Simulation summary

Zn<sub>3</sub>HgTe<sub>4</sub> (Amm2), -3% uniaxial strain parallel to [010] by HSE06@PBE => calculated bandgap 1.4 eV
NbScSr<sub>3</sub>O<sub>7</sub> (I4mm), at the lattice parameters of Sr<sub>3</sub>GaNbO<sub>7</sub> by PBE+rVV10L => calculated bandgap 0.3 eV
CsKCrF6 (F-43m) by LDA => density of states within about 0.2 eV of the Fermi energy 0.824 states/eV per atom, spin polarisation near the Fermi level 100 %
AlGa<sub>2</sub>As<sub>3</sub> (Imm2) by LDA (remark: doubtful: it includes the strain energy of another functional's geometry) => heat of formation -0.3 eV per atom
FeZn5Te6 (P3m1) by PBE => ρ<sub>calc</sub> 5.419 g/cc, avg. NN distance r<sub>NN</sub> 2.661 Å, a-axis length 4.346 Å, length of lattice vector c 21.51 Å, mean bond length between the Fe site and its 4 nearest neighbours 2.643 Å
Ge2InSbTe5 (P-3m1), +2.4% biaxial strain in the (0001) plane, other dimensions held by rev-vdW-DF2 => avg. NN distance r<sub>NN</sub> 2.962 Å, minimum first-shell coordination distance d<sub>min</sub> of In 2.964 Å, longest In–X distance (X = first-shell neighbor) 3.153 Å
Fe<sub>3</sub>Co (P4/mmm) by MACE-MPA-0 (machine-learned potential) => lowest ω<sub>opt</sub>(Γ) (< 0 if imaginary) 174.8 1/cm
GaFe<sub>3</sub>Mo<sub>3</sub>Ge (Pm) by r2SCAN => density of states within about 0.2 eV of the Fermi energy 0.493 states/eV per atom, spin polarisation near the Fermi level -6.49 %, max. atomic spin moment m<sub>s</sub> 2.652 μ_B